[GGA-PBEsol] In1 Li2 Pd1 (No. 216): a-axis lattice constant = 6.310 Å, crystallographic density Dx = 6.216 g cm⁻³, average nearest-neighbour interatomic distance = 2.732 Å
[vdW-DF-cx] Ga1 In4 Sb5 (No. 44) (remark: doubtful: it includes the strain energy of another functional's geometry): ΔHf = -0.04 eV/atom